We ran transition-state theory on r2SCAN+rVV10 on the etch step (*Si)2(*SiH)SiH + NH3(g) → (*Si)(*SiH)SiH(NH2) + *SiH (NH3 breaking the Si-Si back bond) on H-terminated Si(100)-(2×1), one H per dimer atom (periodic surface cell, 1.18 nm² in area) (remark: this method missed its lab check on barriers; a higher saddle may lie on the way) and found that its log10 of the rate per empty site in s⁻¹ for gas-phase reactant at 1 Torr crossing the barrier at 25 °C is -17.2, its log10 of the rate per empty site in s⁻¹ for gas-phase reactant at 1 Torr crossing the barrier at 250 °C is -8.9, its log10 of the rate per empty site in s⁻¹ for gas-phase reactant at 1 Torr crossing the barrier at 600 °C is -4.2, its log10 of the kinetic constant in s⁻¹ for the adsorbed molecule passing over the barrier at 25 °C is -11.3 and its log10 of the kinetic constant in s⁻¹ for the adsorbed molecule passing over the barrier at 250 °C is -1.6.